DFT results

## tetragonal Hf3Ge [P42/n], (211) face
r2SCAN meta-GGA results
electron work function: 4.16 eV

## β-Si3N4 [P63/m], zinc interstitial
r2SCAN, against HSE06's band edges results
depth of the donor charge transition level from the CBM: 2.73 eV
EA − EV: 5.49 eV
energy separation between the deepest defect level and the nearest band edge: 2.73 eV

## orthorhombic Ti3GeO8 [C222]
HSE06 hybrid DFT results
computed direct gap Eg^dir: 4.07 eV
computed fundamental gap including spin–orbit effects: 4.05 eV
density: 4.29 g cm⁻³
decomposition energy ΔEd (compound minus competing phases): 27 meV/atom

## rhombohedral As2Se3 [R-3m]
rev-vdW-DF2 results
density: 5.54 g cm⁻³
decomposition energy ΔEd (compound minus competing phases): -31 meV/atom
observed: As2Se3 (amorphous): density 4.56 g/cm³

## orthorhombic Cs3(O2)2 [Fdd2]
r2SCAN+rVV10 results
E_f: -1.14 eV/atom

## tetragonal Ba2O [P4/nmm], (102) face
r2SCAN meta-GGA results
electron work function: 2.14 eV

## Cr3Al2B2 [Cmmm]
r2SCAN meta-GGA results
volume: 10.8 Å3/atom

## triclinic Ir7MoN16 [P1]
r2SCAN meta-GGA results
remark: the magnetic order is undecided
largest local moment: 0.64 Bohr magnetons
volume magnetization μ0M: 0.05 T
energy of the lowest non-ferromagnetic order relative to the ferromagnetic state: 1 meV per magnetic atom

## monoclinic Ni3ZnB2 [C2/m]
r2SCAN meta-GGA results
net spin moment: 0.00 μB/atom

## tetragonal Sc2GeSe [I41/amd]
r2SCAN meta-GGA results
net spin moment: 0.00 μB/atom

## monoclinic TlWCl6 [Cm]
r2SCAN meta-GGA results
net spin moment: 0.00 μB/atom

## orthorhombic NiRu5Al6 [Immm], (001) face, without spin polarization
r2SCAN meta-GGA results
surface energy: 2.42 J m⁻²

## orthorhombic FeAl6 [Cmcm], (221) face, without spin polarization
r2SCAN meta-GGA results
surface energy: 1.30 J m⁻²

## monoclinic Pt5Ge [C2/m]
r2SCAN meta-GGA results
computed energy band gap: 0.00 eV

## CaGe2Cl6 [P21/c]
HSE06 hybrid DFT results
computed direct gap Eg^dir: 4.97 eV
computed fundamental gap including spin–orbit effects: 4.78 eV

## monoclinic LaAsO3 [P21/m]
r2SCAN+rVV10 results
G: 53 GPa
Young's modulus: 138 GPa

## monoclinic Hf3C2 [C2/m]
r2SCAN+rVV10 results
bulk modulus: 184 GPa

## orthorhombic SiAs2
r2SCAN+D4 results
bulk modulus: 25 GPa

## tetragonal Zr5TaSi4 [P4/m], (121) face
r2SCAN meta-GGA results
electron work function: 3.79 eV

## orthorhombic AlSbO4 [Cmmm]
HSE06 hybrid DFT results
computed energy band gap: 3.83 eV

## rhombohedral Ba2MgB6O12 [R-3]
HSE06 hybrid DFT results
net spin moment: 0.00 μB/atom

## cubic MgTi8Sn7F48 [Fm-3m]
PBE0 results
computed energy band gap: 4.64 eV

## hexagonal Nb3Ge2 [P63/mcm], (10-10) face
r2SCAN meta-GGA results
electron work function: 4.63 eV

## InGe2Te3 [Immm]
r2SCAN+rVV10 results
volume: 27.4 Å3/atom

## orthorhombic V2ReC [Cmcm]
r2SCAN meta-GGA results
density: 10.78 g cm⁻³
cohesive energy: 6.55 eV/atom
DOS at the Fermi level: 0.627 per eV per atom

## orthorhombic CaLaGa3O7 [Cmm2]
HSE06 hybrid DFT results
computed direct gap Eg^dir: 5.03 eV
computed fundamental gap including spin–orbit effects: 5.03 eV
density: 4.96 g cm⁻³
decomposition energy ΔEd (compound minus competing phases): 6 meV/atom

## Zr4C3N [R-3m]
r2SCAN meta-GGA results
bulk modulus: 237 GPa

## MgPdIn3 [C2/m]
r2SCAN+rVV10 results
volume: 22.3 Å3/atom

## orthorhombic MoRhSi [Pnma], (111) face
r2SCAN meta-GGA results
surface energy: 2.59 J m⁻²

## Zr5Sn3P [P63/mcm], (10-12) surface
r2SCAN meta-GGA results
surface energy: 1.64 J m⁻²

## tetragonal La2MgSi2 [P4/mbm], (110) face
r2SCAN meta-GGA results
electron work function: 3.09 eV

## tetragonal YPt2Al2 [I4/mmm], (112) face, sites: 2
the study of adsorption in the RPA (on RPBE's orbitals and r2SCAN's structures) results
CO adsorption energy E_ads calculated within the random-phase approximation (RPA): -0.63 eV
RPA energy of CO bound to a single surface atom minus that at its lowest-energy other site: -0.18 eV